Computed values

compound	system	theory	remark	result
(0001)-oriented Ru with a (2×2) superstructure of hcp-bound O (one O per four surface Ru atoms)	tetrakis(dimethylamido)hafnium adsorbed on a full inhibitor layer of (dimethylamino)trimethylsilane (bound by SiMe3(NMe2) → SiC3H9* + C2H6N*; 1.1 per nm²), less one molecule per cell,, 1.76 nm² cell	rev-vdW-DF2//r²SCAN+rVV10	not checked against measurements	molecular ΔE_ads (negative for binding) -2.37 eV
amorphous Si3N4 with 4.3 NH2 and 4.3 NH per nm², carrying the product of N-H* + MoO2(acac)2 → N-MoO2(acac)* + Hacac	reaction MoO2(acac)* + H2 → MoHO(OH)(acac)*, 2.33 nm² cell, gas at 10 Pa	transition-state theory on ωB97M-V//r²SCAN+rVV10	not checked against measurements; its edge-sharing tetrahedra may be unusually reactive; one patch of a glass that a learned potential made; the precursor's own reaction is doubtful; the product can fall back, so it assumes a further step that takes 1 s; the reference surface relaxed to a lower form; the slab has a lower form; with estimated vibrations	base-10 logarithm of the per-site net rate in s⁻¹ at 150 °C, assuming no competing reactions -17.5; base-10 logarithm of the per-site net rate in s⁻¹ at 250 °C, assuming no competing reactions -16.2; base-10 logarithm of the per-site net rate in s⁻¹ at 350 °C, assuming no competing reactions -15.4; base-10 logarithm of the per-site net rate in s⁻¹ at 450 °C, assuming no competing reactions -14.9
bare tungsten(110)	reaction [C6H5N]H* + Ta(NtBu)(NMe2)3 → [C6H5N]Ta(NtBu)(NMe2)2* + HNMe2 (Ta(NtBu)(NMe2)3 = (tert-butylimido)tris(dimethylamido)tantalum) at a full inhibitor layer of aniline (bound by aniline → C6H6N* + ½ H2; 2.7 per nm²), 1.48 nm² cell, gas at 10 Pa	transition-state theory on r²SCAN+rVV10	not checked against measurements; with estimated vibrations	log10 of the prefactor of the reaction from the adsorbed state in s⁻¹ at 250 °C 9.1; lg(k/s⁻¹) for the reaction starting from the adsorbed state, 250 °C -2.9
bare Cu(111)	reaction Ru(dmpd)2 → C14H21Ru* + H* (by C-H scission; Ru(dmpd)2 = bis(2,4-dimethylpentadienyl)ruthenium) at a full inhibitor layer of aniline (bound by aniline → C6H6N* + ½ H2; 5.4 per nm²), less one molecule per cell,, 1.48 nm² cell	r²SCAN+rVV10	not checked against measurements; a product has no bond to the surface, and might desorb	ΔE_rxn (separated reactants → adsorbed products) 0.85 eV
AlN(0001), with NH2 on three in four of the top Al atoms and NH3 on the rest, carrying the product of Ru(PhEt)(Et-chd) → Ru(PhEt)* + Et-chd	reaction Ru(PhEt)* + H2 → Ru(H2)* + PhEt (with the co-reactant's H-H bond parted), 1.00 nm² cell	r²SCAN+rVV10	not checked against measurements; a higher saddle may lie on the way; a lower path may exist; includes a rearrangement of the surface; the polar slab has an unscreened field; the precursor's own reaction is doubtful	transition-state energy relative to the adsorbed state 0.95 eV
bare TiN(100) slab	reaction [C8H17O3P]H* + Ru(EtCp)2 → [C8H17O3P]Ru(EtCp)* + EtCpH (Ru(EtCp)2 = bis(ethylcyclopentadienyl)ruthenium) at a full inhibitor layer of octylphosphonic acid (bound by OctPO3H2 → PC8H18O3* + ½ H2; 5.0 per nm²), 1.78 nm² cell	optB88-vdW//r²SCAN+rVV10	not checked against measurements; from a constrained structure, not a true saddle	transition-state energy referenced to the reactants at infinite separation 7.61 eV
NiSi(010) (bare, space group Pnma, shortest axis b)	MoCl5 adsorbed on a full inhibitor layer of butanethiol (bound by BuSH → C4H9S* + H*; 4.4 per nm²), 1.13 nm² cell, gas at 10 Pa	transition-state theory on r²SCAN+rVV10	not checked against measurements; each molecule is taken to wait as the bound ion; the adsorbed precursor is ionized, so this holds only at about one per cell; the slab has a lower form; with estimated vibrations	log10 of the equilibrium fractional coverage of the molecular (non-dissociated) precursor state at 400 °C, ignoring its reactions -1.4
Ru(0001) surface covered by disordered RuO₂ with 3.8 OH/nm² (Ru native-oxide model)	reaction [C6H6N]* + MoCl5 → Cl* + [C6H6N]MoCl4 at a full inhibitor layer of aniline (bound by aniline + OH* → C6H6N* + H2O; 3.8 per nm²), 1.57 nm² cell, gas at 10 Pa	transition-state theory on r²SCAN+rVV10	not checked against measurements; a structure isn't fully relaxed; from a constrained structure, not a true saddle; one patch of a glass that a learned potential made; with estimated vibrations	log10 γ (γ = reaction probability per collision) at 400 °C -6.7
amorphous SiO2 with 4.1 OH per nm²	reaction O-[C3H9Si]* + Ta(NtBu)(NMe2)3 → O-Ta(NtBu)(NMe2)2* + [C3H9Si]NMe2 (Ta(NtBu)(NMe2)3 = (tert-butylimido)tris(dimethylamido)tantalum) at a full inhibitor layer of (dimethylamino)trimethylsilane (bound by SiMe3(NMe2) + H* → SiC3H9* + C2H7N; 2.8 per nm²), less one molecule per cell,, 1.45 nm² cell, gas at 10 Pa	transition-state theory on rev-vdW-DF2//r²SCAN+rVV10	not checked against measurements; from a constrained structure, not a true saddle; one patch of a glass that a learned potential made; the slab has a lower form; the true top may be higher; with estimated vibrations	base-10 logarithm of the per-site net rate in s⁻¹ at 150 °C, assuming no competing reactions -18.0; base-10 logarithm of the per-site net rate in s⁻¹ at 250 °C, assuming no competing reactions -15.3; base-10 logarithm of the per-site net rate in s⁻¹ at 350 °C, assuming no competing reactions -13.4
clean c-TaN(100), distorted	reaction [C5H4N]* + MoCl5 → Cl* + [C5H4N]MoCl4* at a full inhibitor layer of pyridine (bound by pyridine → C5H4N* + ½ H2; 5.2 per nm²), 1.54 nm² cell, gas at 10 Pa	transition-state theory on optB88-vdW//r²SCAN+rVV10	not checked against measurements; a structure isn't fully relaxed; each molecule is taken to wait as the bound ion; from a constrained structure, not a true saddle; the adsorbed precursor is ionized, so this holds only at about one per cell; the final products' energy is unknown; the ideal slab's distortion is peculiar to this cell; the reference layer relaxed to a lower form; with estimated vibrations	base-10 logarithm of the per-site net rate in s⁻¹ at 250 °C, assuming no competing reactions -39.7; base-10 logarithm of the per-site net rate in s⁻¹ at 400 °C, assuming no competing reactions -28.5; base-10 logarithm of the per-site net rate in s⁻¹ at 550 °C, assuming no competing reactions -21.5
amorphous HfO₂ with 6.7 OH per 100 Å² of surface	tris(methylcyclopentadienyl)yttrium adsorbed on a full inhibitor layer of butanethiol (bound by BuSH + OH* → C4H9S* + H2O; 3.3 per nm²), 1.19 nm² cell, gas at 10 Pa	transition-state theory on r²SCAN+rVV10	not checked against measurements; crowded by its periodic images; one patch of a glass that a learned potential made; with estimated vibrations	log10 of the equilibrium fractional coverage of the molecular (non-dissociated) precursor state at 250 °C, ignoring its reactions -6.3
wurtzite CoO(0001) with 5.7 bridging OH per nm² (a model of native cobalt oxide)	tricarbonyl(trimethylenemethane)ruthenium adsorbed on a full inhibitor layer of butylphosphonic acid (bound by BuPO3H2 → PC4H10O3* + H*; 2.8 per nm²), less one molecule per cell,, 1.40 nm² cell	optB88-vdW//r²SCAN+rVV10	not checked against measurements; this method nearly closes the oxide's gap	molecular ΔE_ads (negative for binding) -1.20 eV
bare platinum(111)	reaction C6H9* + H2 → hexyne + H* at a full inhibitor layer of 3-hexyne (bound by hexyne → C6H9* + ½ H2; 3.0 per nm²), 1.67 nm² cell	optB88-vdW//r²SCAN+rVV10	r2SCAN+rVV10 missed its lab check on layers' densities and losses	transition-state energy relative to the adsorbed state 0.86 eV; transition-state energy referenced to the reactants at infinite separation 0.76 eV; largest barrier from any local minimum along the path 0.82 eV; ΔE_rxn (separated reactants → adsorbed products) -0.74 eV; ΔEr for non-interacting reactants going to non-interacting products 1.25 eV; desorption energy of the gaseous by-product 2.00 eV
amorphous WO3 with 4.1 OH per nm² (a model of tungsten's native oxide), carrying the product of O-H* + Mo(MeCp)(CO)2(NO) → O-Mo(CO)2(NO)* + MeCpH	H2 adsorbed, 1.46 nm² cell	r²SCAN+rVV10	not checked against measurements; includes a rearrangement of the surface; one patch of a glass that a learned potential made; the precursor's own reaction is doubtful	molecular ΔE_ads (negative for binding) -0.30 eV
hydroxylated monoclinic ZrO₂ (1̄11) surface with a bridging OH density of 4.5 nm⁻²	reaction MoCl5 → MoCl4* + Cl* at a full inhibitor layer of butanal (bound by butanal + H* → C4H9O*; 3.0 per nm²), less one molecule per cell,, 1.33 nm² cell	optB88-vdW//r²SCAN+rVV10	not checked against measurements; an unconfirmed saddle; the true top may be higher	transition-state energy referenced to the reactants at infinite separation -2.54 eV; transition-state energy difference between the inhibited and uninhibited surfaces (inhibited − uninhibited, each at its best site) 0.19 eV
amorphous Al₂O₃ with 7.2 OH per 100 Å² of surface	reaction Ru(cymene)(chd) → Ru(cymene)* + chd (Ru(cymene)(chd) = (1,3-cyclohexadiene)(p-cymene)ruthenium), 1.11 nm² cell, gas at 10 Pa	transition-state theory on r²SCAN+rVV10	this method missed its lab check on sticking probabilities; a lower path may exist; crowded by its periodic images; includes a surface proton's move; one patch of a glass that a learned potential made; other bonds change too; the adsorbed product is no minimum; the products lie above the transition state; the saddle may be that of another motion; the slab has a lower form	base-10 logarithm of the per-site net rate in s⁻¹ at 150 °C, assuming no competing reactions -27.5; base-10 logarithm of the per-site net rate in s⁻¹ at 250 °C, assuming no competing reactions -21.5; base-10 logarithm of the per-site net rate in s⁻¹ at 350 °C, assuming no competing reactions -17.6; base-10 logarithm of the per-site net rate in s⁻¹ at 450 °C, assuming no competing reactions -14.7